First-principles data

1. O(2×2)/Ru(0001) surface with hcp-site O at 1/4 ML coverage, C atom (in C7H9; bonded to 3 H and C) of the adsorbed product of the step Ru(EtCp)2 → Ru(EtCp)* + EtCp*, coverage 0.99 per nm²: r2SCAN on r2SCAN+rVV10 geometries (remark: the product may have lower forms) ground-state QTAIM charge of C 0.02 e
2. α-cristobalite SiO$_2$(101) surface with 4.9 single silanol groups per nm², C atom (in C4H9AlO; bonded to 3 H and C; one of 2 alike) of the adsorbed product of the step O-AlMe(OiPr)* + H → O-AlMe(OCMe2)* + H2 (earlier: AlMe2(OiPr) monomer binds at O-H and loses Me as CH4), coverage 0.61 per nm²: r2SCAN on r2SCAN+rVV10 geometries (remark: the product may have lower forms) ground-state QTAIM charge of C 0.01 e, Bader charge of C with the core hole (hole charge included) -1.12 e, Bader electrons gained by the adsorbate upon core-hole creation (overestimates the charge transfer) 0.06